Simulation summary

Q: What does DFT-r2SCAN give for Ba₂UO₂N₂ in I4/mmm?
A: The electron effective mass for density of states calculations is 46 m₀, the CB effective density of states at 300 K is 7.8e+21 cm⁻³, the energy separation to the next conduction band is 0.22 eV, the hole eff. mass is 0.49 m₀, the hole DOS mass mdh is 1.6 m₀ and the effective density of states for holes at T = 300 K is 5e+19 cm⁻³.

Task: estimate the DFT-r2SCAN result for NdGdZn₂As₂O₂ in P4mm.
Answer: electron effective mass for density of states calculations 0.34 m₀, CB effective density of states at 300 K 5e+18 cm⁻³, energy offset of the next same-spin conduction band 0.16 eV, hole eff. mass 0.42 m₀, hole DOS mass mdh 2.1 m₀ and effective density of states for holes at T = 300 K 7.6e+19 cm⁻³